Calculated properties

[rev-vdW-DF2] cyclo[CCH(O)CH2CH2CCHCH2CH2]_ad + O_ad → cyclo[CCH(O)CH2CH2CCHCH2CH]_ad + OH_ad on the (0001) surface of Ru (remark: not checked against measurements): reaction energy for separately adsorbed reactants and products = 0.43 eV
[ωB97M-V//r2SCAN+rVV10] amorphous SiO2 with 4.1 OH per 100 Å² of surface, reaction Si(OH)(OtBu)3 → C12H27O4Si* + H* (by O-H scission, opening one of the surface's Si-O bonds; Si(OH)(OtBu)3 = tris(tert-butoxy)(hydroxy)silane), simulation cell cross-section 1.45 nm² (remark: not checked against measurements; one patch of a glass that a learned potential made; the slab has a lower form): ΔE_rxn (separated reactants → adsorbed products, surface annealed) = -1.69 eV
[optB88-vdW//rev-vdW-DF2] the reaction MoO3* → MoO2* + O* on Mo(321) (remark: this method puts whole depositions too far uphill): reaction energy for separately adsorbed reactants and products = -0.85 eV